We ran r²SCAN on Mg2MnTi3O8 in R3m and found that its average volume per atom is 11 Å³/atom.

We ran r²SCAN on LaPd3Se4 in Pm-3n and found that its average volume per atom is 22 Å³/atom.